Calculated properties

Calculations on carbon dioxide phase III (at 6 GPa) with PBEsol+D3(BJ) yield a mean electron mass of 1.24 m_e.
With MACE-MPA-0 (machine-learned potential), we obtain for TiCo5 (space group Cm) (-0.75% biaxial strain in the (010) plane) an energy relative to the unstrained cell of 1.188 meV/atom and a mean in-plane stress, positive in tension of -2.126 GPa.
With HSE06 hybrid DFT, we obtain for Y3Sb2Bi (space group P-3m1, #164) (remark: doubtful: it includes the strain energy of another functional's geometry) an energy of formation of -1.32 eV/atom.
Calculations on C4H6I2N2Zn (space group Cmcm, #63) (at 2 GPa) with mBEEF yield a calculated band gap of 4.11 eV.
With PET-OMat-S (machine-learned potential), we obtain for Zn6NSbBi2 (space group Fm-3m, #225) an energy of formation of 0.32 eV/atom.
With HSE06+BSE, we obtain for trigonal selenium a median energy of the optical transitions of 3.637 eV.
With HSE06 hybrid DFT, we obtain for Hg3Zn2Se5 (space group Cm) (+2% uniaxial strain along [100]) a calculated smallest direct gap of 0.574 eV.
Calculations on magnesium bromide (space group Fm-3m, #225) with PET-OMAD-S (machine-learned potential) yield a volume of 25.5 Å³/atom.
Calculations on Hf2TaCo9 (space group R-3m, #166) with DFT (PBEsol) yield a density of states within about 0.4 eV of the Fermi level of 1.396 states/eV per atom.
Calculations on Y3PSb2 (space group P-3m1, #164) with PET-OMAD-S (machine-learned potential) yield a bulk modulus of 70 GPa.
Calculations on MoAlO2 (space group R-3m, #166) (at 4 GPa) with r2SCAN meta-GGA yield a lattice constant a of 2.767 Å, a lattice constant c of 19.54 Å, a density of 5.956 g/cm³, a mean distance to the nearest neighbour of 1.937 Å, a shortest distance from Al to its first shell of neighbours of 1.879 Å and a longest distance from Al to its first shell of neighbours of 1.879 Å.
With DFT (PBEsol), we obtain for Ru2Co2Ni5 (space group C2/m) a volume of 11.1 Å³/atom.
With GW (G0W0@HSE06), we obtain for PZT 50/50 (space group P4/mmm, #123) a calculated band gap of 3.33 eV.
Calculations on RhNiAg2Al4 (space group Imm2) with DFT (PBEsol) yield an energy of formation of -0.44 eV/atom.
With r2SCAN meta-GGA, we obtain for UCdO4 (space group R-3m) (+4.5% biaxial strain in the (0001) plane) (remark: without LO-TO splitting) a top optical phonon of 683 cm-1.
Calculations on Ti5Ta (space group P-62m) (-1.2% uniaxial strain along [0001]) with PET-OMAD-S (machine-learned potential) yield a volume of 16.8 Å³/atom.